Q: What does PBEsol give for a neutral Sn-site vacancy (V_{Sn}) (site 4 of 4) in Au3Cu5Sn8 (P-3m1, no. 164) (48-atom cell, chemical potentials of the pure elements)?
A: The formation energy E_f is 1.53 eV.

Q: What does r2SCAN+D3(BJ) give for a 2D slab of NbTe5 (Cmcm, no. 63) (1L nanosheet)?
A: The near-Fermi-level density of states (DOS, window half-width ≈ 0.2 eV) is 0.385 states/eV per atom.

Q: What does EAM (force field) give for Pd4Au (Immm, no. 71)?
A: The VRH shear modulus G is 41.96 GPa, the VRH Young's modulus is 117.0 GPa, the νH is 0.394, the longitudinal wave speed cL in a polycrystal is 4.192 km/s, the aggregate shear-wave velocity VS is 1.754 km/s and the θD from the mean sound velocity is 238.7 K.

Task: estimate the r2SCAN result for YPo (Fm-3m, no. 225).
Answer: near-Fermi-level density of states (DOS, window half-width ≈ 0.4 eV) 0.671 states/eV per atom